clean Ru(0001) surface, reaction Hf(NMe2)4 → C8H23HfN4* + H* (by C-H scission; Hf(NMe2)4 = tetrakis(dimethylamido)hafnium) at a full inhibitor layer of phenol (bound by phenol → C6H5O* + ½ H2; 2.5 per nm²), less one molecule per cell,, cell footprint 1.57 nm² by rev-vdW-DF2//r2SCAN+rVV10 (remark: not checked against measurements; an unconfirmed saddle) → energy of the transition state with respect to the separated reactants -0.31 eV, activation energy from the adsorbed state 0.60 eV, inhibitor-induced shift in transition-state energy (inhibited minus uninhibited surface, each at its best site) 2.52 eV